First-principles data

Calculations on the reaction WH2Cp2(g) + 26 O3(g) → W(s) + 10 CO2(g) + 26 O2(g) + 6 H2O(g) with CCSD(T) with measured sublimation enthalpies yield a change in enthalpy on reaction, ΔH, at 298 K of -98.95 eV.
With ωB97M(2) with measured sublimation enthalpies, we obtain for the reaction Ru(PhEt)(chd)(g) + 35/6 O3(g) → Ru(s) + C6H6(g) + 8 CO2(g) + 9/2 H2(g) + 3/2 H2O(g) (PhEt: ethylbenzene, chd: 1,3-cyclohexadiene) (remark: the same calculation in ωB97M-V missed its lab check) a change in enthalpy on reaction, ΔH, at 298 K of -47.21 eV.
Calculations on the reaction Mo((CH3)3CN)2(N(CH3)2)2(g) → Mo(s) + 4/3 (CH3)3CNH2(g) + 2/3 CH3C(CH2)CH3(g) + 2 CH3NCH2(g) + 1/3 N2(g) with ωB97M(2) with measured sublimation enthalpies (remark: the same calculation in ωB97M-V missed its lab check) yield a change in enthalpy on reaction, ΔH, at 298 K of 1.04 eV.
Calculations on the reaction CoCp2(g) + 10 O2(g) → Co(s) + 10 CO2(g) + 5 H2(g) with ωB97M-V with measured sublimation enthalpies (remark: this method missed its lab check) yield a change in enthalpy on reaction, ΔH, at 298 K of -43.19 eV.